First-principles data

According to RPBE on r²SCAN+rVV10 geometries, a ferroelectric o-phase (Pca21) Hf0.5Zr0.5O2 (001) layer between two grounded W (110) contacts (8-cation-layer ordered-alloy film, bcc-W electrodes strained to the film lattice, monodomain, sharp interfaces, P relative to cubic fluorite, topmost cation layer fully substituted with Y, 1/2 O vacancies at the top interface per cation in that layer, P pointing toward the top electrode) (remark: not checked against measurements) has an internal electric field along the film normal (positive along the polarization) of -1.7 MV/cm. At the r²SCAN level, an In atom (neighbours O at 2.04, 2.14, 2.15 and 2.23 Å; H at 1.81 Å; nearest metal Zn at 3.10 Å; 1.81 Å from the defect) at an O vacancy holding one H (charge -1; as H on metal; the missing O was bonded to 3 In and 1 Ga; nearest metals In at 2.2 Å, In at 2.6 Å, Ga at 2.7 Å, In at 2.8 Å and In at 3.3 Å) in a-In–Ga–Zn–O with cation ratio In:Ga:Zn = 5:1:6 (remark: not checked against measurements; a learned potential made the glass; it may ionize in a larger cell; metals trap two of the electrons, and in HSE06 such forms are almost never as stable as charge +1; without the cell's charged background, about 0.2 eV higher per unit of positive charge; with the core hole its sign may differ) shows an initial-state contribution to the In 1s binding energy shift from the average over In atoms in the defect-free film of -0.08 eV and an In 1s binding energy shift without final-state effects, relative to the same atom in the absence of the defect of 0.28 eV. According to HSE06-D3(BJ)//r²SCAN+rVV10, the reaction SiCl3* → SiCl2* + Cl* (further dissociation; following Si2Cl6 → SiCl3* + SiCl3*; the grafted Si is bonded to one O of the surface; SiCl3 = trichlorosilyl) on bare m-HfO2(-111) (in-plane supercell area 1.31 nm²) (remark: not checked against measurements) has a reaction energy of -0.04 eV and a reaction energy to the product at the most stable site found of -0.35 eV. According to PBEsol on rescaled r²SCAN geometries, the C-F pair (interstitial C and F off-centre on a vacant Rh site) in Rh in Fm-3m (108-site supercell) (remark: not checked against measurements; may include binding to the vacancy beside F; only an order of magnitude, with no vibrational entropy) has a log10 of the equilibrium association constant K = [XY]/([X][Y]) in dilute solution at 100 °C (pair and free-solute concentrations per host atom) of 6.2 and a log10 of the equilibrium association constant K = [XY]/([X][Y]) in dilute solution at 400 °C (pair and free-solute concentrations per host atom) of 3.7. According to r²SCAN, the Si self-interstitial (Si_i) in zinc-blende SiC (total magnetic moment 1 μB for q = +3 and 2 μB for q = +2) (remark: the spin is unsure; depends on the cell's size; such barriers missed their lab check, and real ones can be far lower) has a Marcus-theory energy barrier to electron capture, initial charge +3 of 0.23 eV. According to r²SCAN, an O atom (bonded to 2 In and 2 Ga; to 2 In and 1 Ga without the defect; 2.69 Å from the defect) at an O vacancy with two H 2.1 and 4.1 Å away (charge +2; as one H on metal and a hydroxyl; the missing O was bonded to 1 In and 2 Ga; the metals nearest to the vacant site are Ga at 2.4 Å, In at 2.5 Å, Ga at 2.6 Å, In at 3.2 Å and In at 3.3 Å) in a-In–Ga–Zn–O with cation ratio In:Ga:Zn = 3:2:1 (remark: not checked against measurements; a learned potential made the glass; without the cell's charged background, about 0.2 eV higher per unit of positive charge; with the core hole its sign may differ) has an initial-state contribution to the O 1s binding energy shift from the average over O atoms in the defect-free film of 0.88 eV and an O 1s binding energy shift without final-state effects, relative to the same atom in the absence of the defect of 1.16 eV. According to RPBE ΔSCF on r²SCAN+rVV10 geometries, an O atom (in C5H7O2; bonded to C, and to 3 W of the surface) of the adsorbed product of the step Cu(acac)2 → Cu(acac)* + acac* on bare W(110) (coverage 0.88 per nm²) (remark: its lab check passed, but had no case like this; the product may have lower forms) has a binding energy of the O 1s photoemission line (zero at the Fermi level, calibrated using one measured line) of 532.17 eV. At the PBEsol level, tetragonal (P42/nmc) HfO2:Y with Y at a cation-site fraction of 6.25% and compensating V_O at an O-site fraction of 1.56% (on a (001) polar-phase template at -1% epitaxial strain, in its own energetically favored orientation, one Hf30Y2O63 quasirandom configuration) (remark: the same calculation in r2SCAN+rVV10 missed its lab check) shows a total energy difference with respect to the Pca2_1 ferroelectric film of 39.6 meV per formula unit. According to HSE06, a pair made of N incorporated on the O sublattice and Zn incorporated on the Sn sublattice (N_O–Zn_Sn) in cassiterite (SnO2) (charge -2, spin 1/2, about C2v symmetry, nucleus: O with 3 Sn at 2.02 to 2.10 Å, 2.7 Å from the atom with the most spin) has an isotropic ¹⁷O hyperfine constant A_iso of 8.40 MHz, an anisotropic part b of the ¹⁷O hyperfine interaction (A∥ = a_iso + 2b) of -1.18 MHz, a ¹⁷O nuclear quadrupole coupling e²Qq/h of 6.07 MHz, a η_EFG of 0.12, a spin-up minus spin-down electron count in the atom's Voronoi cell of -0.001 electrons and an integrated s spin density inside the atomic PAW sphere of -0.001 electrons. According to r²SCAN, a Zn atom (bonded to 4 O; 3.86 Å from the defect) at an O vacancy (charge +2; the missing O was bonded to 1 In, 1 Ga and 1 Zn; nearest metals Ga at 2.4 Å, Zn at 2.6 Å, In at 2.6 Å, Ga at 2.8 Å and Ga at 2.9 Å) in a-In–Ga–Zn–O with cation ratio In:Ga:Zn = 1:4:1 (remark: not checked against measurements; a learned potential made the glass; without the cell's charged background, about 0.2 eV higher per unit of positive charge; with the core hole its sign may differ) has an initial-state contribution to the Zn 1s binding energy shift from the average over Zn atoms in the defect-free film of 0.42 eV and a Zn 1s binding energy shift without final-state effects, relative to the same atom in the absence of the defect of 0.10 eV. At the rev-vdW-DF2 + harmonic transition-state theory level, outward diffusion of S at the Si/Ti-terminated Ti5Si3(0001) surface (2.1 S atoms/nm², from its most stable site up to 2.15 Å deep to that on the surface) (remark: not checked against measurements) shows a decadic logarithm of the 200 °C rate coefficient in s⁻¹ of -16.4, a decadic logarithm of the 300 °C rate coefficient in s⁻¹ of -11.3 and a decadic logarithm of the 400 °C rate coefficient in s⁻¹ of -7.7. At the r²SCAN on HSE06 geometries level, Hg incorporated on the Ga sublattice (Hg_Ga) in GaN (charge +1, spin 1, about Cs symmetry, nucleus: Hg with 4 N at 2.12 to 2.29 Å, part of the defect, 2.28 Å from the atom with the most spin) (remark: the isotropic part lacks core polarization) shows a ¹⁹⁹Hg isotropic hyperfine coupling constant A_iso of -943 MHz and an anisotropic ¹⁹⁹Hg hyperfine constant b (A∥ = a + 2b) of -29.6 MHz.